the hcp Ru(0001) / 3 atomic planes of Ta-terminated rock-salt TaN(111) / CsCl-type RuAl(110) junction, listed from the bottom up, matched at 21:16:11 surface cells, strained by up to 2.7%, each crystal's close-packed rows turned from the last one's by 11° then 11° by RPBE (remark: the same calculation in r2SCAN missed its lab check; an idealized interface) => work of adhesion (between the lower Ru and the TaN) 4.94 J/m², work of adhesion (between the TaN and the upper RuAl) 4.39 J/m²
bcc Mo(110) / Al3-terminated C15 Al2La(111) junction, listed from the bottom up, matched at 12:3 surface cells, strained by up to 2.7%, close-packed rows parallel by RPBE (remark: the same calculation in r2SCAN missed its lab check; an idealized interface) => work of adhesion (between the lower Mo and the upper Al2La) 3.16 J/m²
the bcc W(110) / Mo-terminated A15 Mo3Al(001) junction, listed from the bottom up, matched at 14:4 surface cells, strained by up to 2.6%, close-packed rows parallel by RPBE (remark: the same calculation in r2SCAN missed its lab check; an idealized interface) => work of adhesion (between the lower W and the upper Mo3Al) 4.26 J/m²
bcc Mo(110)/bcc Mo(110) contact with a bcc W(110) interlayer 4 atomic planes thick, listed from the bottom up, strained by up to 0.4%, close-packed rows parallel by RPBE (remark: the same calculation in r2SCAN missed its lab check; an idealized interface) => work of adhesion (between the W and the upper Mo) 5.73 J/m²
fcc Cu/ThSi$_{2}$-type LaSi$_{2}$ interface with (111)/(100) orientation, listed from the bottom up, matched at 22:2 surface cells, strained by up to 2.5%, each crystal's close-packed rows turned from the last one's by 12° by PBEsol (remark: the same calculation in r2SCAN missed its lab check; an idealized interface) => work of adhesion (between the lower Cu and the upper LaSi2) 2.15 J/m²
the hcp Ru(0001) / D023 Al3Zr(114) junction, listed from the bottom up, matched at 28:3 surface cells, strained by up to 1.1%, each crystal's close-packed rows turned from the last one's by 13° by RPBE (remark: the same calculation in r2SCAN missed its lab check; an idealized interface) => work of adhesion (between the lower Ru and the upper Al3Zr) 3.26 J/m²
the hcp Ru(0001) / 3 atomic planes of N-terminated rock-salt TiN(111) / CsCl-type RuAl(110) junction, listed from the bottom up, matched at 12:10:6 surface cells, strained by up to 3.8%, each crystal's close-packed rows turned from the last one's by 27° then 21° by r2SCAN (remark: this method missed its lab check; an idealized interface; it has moments that may be an artifact) => work of adhesion (between the lower Ru and the TiN) 3.77 J/m², work of adhesion (between the TiN and the upper RuAl) 3.43 J/m²
the CsCl-type IrAl(110) / 7 atomic planes of Ta-terminated rock-salt TaN(111) / CsCl-type IrAl(110) junction, listed from the bottom up, matched at 8:12:8 surface cells, strained by up to 3.2%, each crystal's close-packed rows turned from the last one's by 7° then 7° by r2SCAN (remark: this method missed its lab check; an idealized interface; a layer is distorted or partly rebuilt) => work of adhesion (between the TaN and the upper IrAl) 4.50 J/m²
fcc Cu(001) / Si-terminated C11b MoSi2(001) junction, listed from the bottom up, matched at 8:5 surface cells, strained by up to 0.1%, each crystal's close-packed rows turned from the last one's by 18° by PBEsol (remark: the same calculation in r2SCAN missed its lab check; an idealized interface) => work of adhesion (between the lower Cu and the upper MoSi2) 3.17 J/m²
the Al-terminated θ-CuAl2(110) / Si-terminated fluorite NiSi2(111) junction, listed from the bottom up, matched at 4:7 surface cells, strained by up to 2.5%, each crystal's close-packed rows turned from the last one's by 9° by r2SCAN (remark: this method missed its lab check; an idealized interface; a lower structure may exist) => work of adhesion (between the lower CuAl2 and the upper NiSi2) 1.65 J/m²
contact between the (111) face of face-centered cubic aluminum and the (110) face of WSi$_{2}$ in space group C11b, listed from the bottom up, matched at 7:3 surface cells, strained by up to 2.6%, each crystal's close-packed rows turned from the last one's by 19° by RPBE (remark: the same calculation in r2SCAN missed its lab check; an idealized interface) => work of adhesion (between the lower Al and the upper WSi2) 2.10 J/m²
the C11b MoSi2(110) / Si-terminated fluorite NiSi2(111) junction, listed from the bottom up, matched at 3:4 surface cells, strained by up to 1.5%, close-packed rows parallel by r2SCAN (remark: this method missed its lab check; an idealized interface; a lower structure may exist) => work of adhesion (between the lower MoSi2 and the upper NiSi2) 2.10 J/m²